DFT results

1. monoclinic HfO2(-111) hydroxylated to 2.3 bridged and 2.3 terminal OH groups/nm², C atom (in C10H24N3W; bonded to 3 H and N; one of 2 alike) of the adsorbed product of the step O-H* + W(NtBu)2(NMe2)2 → O-W(NtBu)2(NMe2)* + HNMe2, coverage 0.76 per nm²: HSE06 ΔSCF on r2SCAN+rVV10 geometries (remark: not checked against measurements; the product may have lower forms) core-level C 1s binding-energy shift (relative to C bonded to 3 H and N in gaseous W(NtBu)2(NMe2)2) -0.84 eV
2. bare monoclinic ZrO2(-111), C atom (in C5H7O2; bonded to 3 H and C; one of 2 alike) of reacted acetylacetone (enol) (split into C5H7O2 (on Zr) and H (on O)), coverage 0.75 per nm²: r2SCAN ΔSCF on r2SCAN+rVV10 geometries (remark: not checked against measurements; other products may be lower) core-level C 1s binding-energy shift (relative to C bonded to 3 H and C in gaseous Hacac, a mean over 2 such atoms) -0.92 eV, initial-state part of the C 1s shift (relative to C bonded to 3 H and C in gaseous Hacac, a mean over 2 such atoms) 0.29 eV, final-state (screening) part of the C 1s shift (relative to C bonded to 3 H and C in gaseous Hacac, a mean over 2 such atoms) -1.21 eV
3. Si(110), with one H on each top Si atom, C atom (in CH3O2; bonded to 2 H and 2 O) of reacted HCOOH (turned into CH3O2 (with H from the slab, on Si)), coverage 0.80 per nm²: r2SCAN ΔSCF on r2SCAN+rVV10 geometries (remark: not checked against measurements; other products may be lower) core-level C 1s binding-energy shift (relative to C bonded to H and 2 O in gaseous HCOOH) -3.10 eV, initial-state part of the C 1s shift (relative to C bonded to H and 2 O in gaseous HCOOH) -0.76 eV, final-state (screening) part of the C 1s shift (relative to C bonded to H and 2 O in gaseous HCOOH) -2.34 eV
4. amorphous Al2O3 with 7.2 OH groups/nm², C atom (in C12H33N4Zr; bonded to 3 H and C; C-C 1.51 Å) of reacted Zr(NEtMe)4 (turned into C12H33N4Zr (with H from the slab, on O)), coverage 0.45 per nm²: HSE06 ΔSCF on r2SCAN+rVV10 geometries (remark: not checked against measurements; one small patch, and a learned potential made the glass; the surface is metastable, as it has a lower form; other products may be lower) core-level C 1s binding-energy shift (relative to C bonded to 3 H and C in gaseous Zr(NEtMe)4) 0.44 eV